Computed values

Crystal	Symmetry	Case	Theory	Remark	Potential energy over the perfect crystal's (at the trajectory's highest frame) [eV]
Si	Fd-3m	struck Si lattice atom, single 20.6 eV recoil along [1 0.28 0.54] in a 144-atom cell at 0 K, 4-fold Si coordination, launched 26° from the vector to a bonded neighbour, initial line of flight passing 1.0 Å from the Si atom 2.1 Å ahead	PBEsol on r2SCAN geometries	not checked against measurements	14.99
HfO2	-	recoiling O atom, monoclinic baddeleyite structure, axes a < b < c, β = 99°, bonded to 4 Hf, 192-atom cell at 0 K, kicked along [-1 0.34 0.28], 20° from pointing at a bonded neighbour, on a line that passes 0.7 Å from the Hf atom 2.0 Å ahead, one trajectory after a recoil of 29.7 eV	RPBE on r2SCAN geometries	not checked against measurements; the pseudopotentials are a few % off in the closest collision	21.63